Simulation summary

Q: What does r2SCAN+rVV10 give for Pd_4/TiC(100) (clean surface) (lowest-energy flat-lying configuration)?
A: The shortest Pd-Pd distance within the cluster is 2.79 Å, the shortest distance to a surface C atom is 1.97 Å, the net Bader charge on the cluster is -0.71 e, the net Hirshfeld spin moment on the cluster is 0.0 μB and the adhesion energy against the free cluster frozen in this shape (positive if bound) is 10.35 eV.

Task: estimate the HSE06 result for substitutional defect Ru_Se in an unsupported 2H-MoSe2 sheet one monolayer thick (remark: such sites, shapes and spins missed their lab check).
Answer: net spin moment (charge -1) 1 μB, distance from the Ru atom to its nearest neighbour, Mo (charge -1) 2.32 Å and Bader charge of the Ru atom (charge -1) -0.20 e

Task: estimate the LAK on r2SCAN geometries result for an O atom (neighbours Ga at 1.87 Å (which has 5 O), Ga at 1.88 Å (3 O), In at 2.08 Å (5 O); 2.57 Å from the defect) at an O vacancy (charge 0; the missing O was bonded to 1 In and 2 Ga; nearest metals Ga at 1.6 Å, Ga at 1.6 Å, In at 2.9 Å, Ga at 3.1 Å and Zn at 3.1 Å) in amorphous In-Ga-Zn oxide (In:Ga:Zn = 1:2:1) (remark: such values missed their lab check; a learned potential made the glass).
Answer: quadrupole coupling C_Q of ¹⁷O 3.83 MHz and field-gradient asymmetry η 0.21

Task: estimate the r2SCAN+rVV10 result for an isolated ZnO(0001) slab of 10 cation planes built from the P6_3mc wurtzite phase (cell: 2×2, cell area: 36 Å², adsorbates per cell: 2 × (F⁻ on positive face + H⁺ on negative face)) (remark: not checked against measurements; sensitive to the arrangement of H; the k-mesh can miss a band edge).
Answer: ionisation energy (polarization's positive face) 6.85 eV, ionisation energy (polarization's negative face) 4.37 eV, electron affinity (polarization's positive face) 5.93 eV, electron affinity (polarization's negative face) 3.44 eV and theoretical band gap (counting any surface states) 0.92 eV

Task: estimate the harmonic transition-state theory on optB88-vdW//rev-vdW-DF2 result for the reaction CH3CH(CH3)OH* → CH3CH(CH2)OH* + H* on Mo(110) with 1.1 toluene per nm² preadsorbed (in-plane cell area 1.75 nm²) (remark: the same calculation in rev-vdW-DF2 missed its lab check on clean surfaces' barriers; any barrier to entering the layer is left out; may be too fast, as any rise to the separated fragments isn't counted).
Answer: log10 of the reaction probability per collision from the gas (300 °C, if the layer doesn't block it) -2.1

Task: estimate the rev-vdW-DF2 result for NH3* on NbSi2(10-12) (Si-terminated) with 5.9 N per nm² pre-adsorbed (in-plane cell area 1.53 nm²) (remark: this method missed its lab check on clean surfaces; the surface itself rearranges; the layer rearranges into a lower form than its reference; an adsorbed state may be short-lived).
Answer: adsorption energy (negative if bound) -1.08 eV and change in adsorption energy from the clean surface (positive if weaker) -0.19 eV

Task: estimate the RPBE on r2SCAN geometries result for Ag_i in amorphous Ru72B28 (relaxation started from the biggest holes in the network, averaged over sites) (remark: the same calculation in r2SCAN missed its lab check; a learned potential made the glass; single hops understate the barrier to diffusion).
Answer: barrier of the easiest single hop 2.00 eV

Task: estimate the PBE0-D3(BJ)/SMD//B3LYP-D4 result for wet-etch cleavage of the Si-C bond of SiF3-CH2F by OH⁻ in water (cluster stand-in for an as-deposited or plasma-exposed low-k film) (3 added explicit waters, c(etchant) = 1 mol/L, along the associative path) (remark: this method missed its lab check; the change with temperature is unreliable).
Answer: log10 of the Eyring rate per bond in s⁻¹ (80 °C, 1 mol/L of etchant) -7.0

Q: What does PBEsol on r2SCAN geometries give for substitutional Zr on the Sc site in scandium trialuminide (Pm-3m, No. 221) (chemical potentials bounded by the elemental phases or spontaneous vacancy formation, competing compounds not considered) (remark: not checked against measurements)?
A: The solution energy (Al-rich, Zr from bulk Zr) is -2.00 eV and the solution energy (Sc-rich, Zr from bulk Zr) is -0.11 eV.

Task: estimate the B3LYP-D4/C-PCM with 12 explicit outer waters result for [RuBr(H2O)5]⁺ dissolved in water (singlet octahedral complex).
Answer: mean bond length from Ru to Br 2.599 Å, mean bond length from Ru to water 2.158 Å, number of hydrogen bonds donated to the outer waters 10 and number of hydrogen bonds accepted from the outer waters 7

Task: estimate the HSE06 result for substitutional Sc on the Hf site next to substitutional Ta on the Hf site in o-hafnium(IV) oxide (Pca21, No. 29) (q = -1, S = 1/2, approximately C1 symmetry) (remark: the electron may be partly the host's own).
Answer: net spin on all the Hf atoms 0.06 electrons, net spin on all the O atoms 0.23 electrons, net spin on all the Sc atoms 0.00 electrons and net spin on all the Ta atoms 0.71 electrons

Q: What does rev-vdW-DF2 give for Ni(acac)2 adsorbed on Ni/Si-terminated NiSi(010) (axes b < a < c) (acac: acetylacetonate) (remark: this method missed its lab check)?
A: The adsorption energy (negative if bound) is -3.76 eV and the formation energy (against Ni(s), CH4(g), H2O(g) and H2(g)) is 7.39 eV.

Q: What does LAK with a full core hole on r2SCAN geometries give for the mean spectrum of 8 random O atoms in a-In-Zn-O (cation ratio In:Zn = 2:1) (quenched, defect-free, sample ID 1, 1 eV broadening applied, energy calibrant: measured ZnO peak) (remark: such values missed their lab check; a learned potential made the glass)?
A: The onset of the O K-edge absorption (where the cross-section reaches 0.25 Mb) is 531.39 eV, the centroid of the O K-edge absorption (over 528 to 548 eV) is 538.27 eV and the peak energy of the O K-edge absorption (the only peak) is 534.3 eV.

Task: estimate the r2SCAN on r2SCAN+rVV10 geometries result for one He atom in amorphous GeO2 (remark: not checked against measurements; a learned potential made the glass).
Answer: solution energy at the lowest site (from the free gas, negative if bound, median over 5 cells) 0.00 eV

Task: estimate the LC-ωPBE-D3(BJ)/SMD//B3LYP-D4 result for the aqueous-phase hydrolysis of the In-P linkage by H3O⁺ in the In(OH)2(H2O)-PH2 cluster representing InP (1 extra explicit H2O, 1 M etchant, hydrolysis) (remark: this method missed its lab check; includes the metal's uptake of water; the metal may hold too few waters; with so few waters the separated reactants lie too high, so the etchant seems too reactive).
Answer: Gibbs energy of the reactant complex relative to the separated reactants (25 °C) -53.1 kJ/mol, Gibbs energy of the first transition state relative to the separated reactants (2 H transfers, 25 °C) 40.2 kJ/mol, Gibbs energy of the intermediate relative to the separated reactants (with the bond whole and no new group other than water on the metal, 25 °C) -28.6 kJ/mol, Gibbs energy of the second transition state relative to the separated reactants (In-P breaks, 25 °C) -5.7 kJ/mol and Gibbs energy of the product complex relative to the separated reactants (25 °C) -10.3 kJ/mol

Task: estimate the r2SCAN+rVV10 result for a polar o-phase (Pca21) ZrO2 (111) film with 6 layers of metal ions and vacuum on both sides (polar axis c, with 1 × (OH⁻ added on the positive face and H⁺ added on the negative face), doped with 2 N for O and 1 O vacancy per 46 Å² cell, dopants in the middle layers) (remark: not checked against measurements; the doped film is only metastable; sensitive to the arrangement of H; its sign can depend on which middle layer the dopants took).
Answer: change on doping in the vacuum-level step (polarization's positive face minus polarization's negative face) 0.18 eV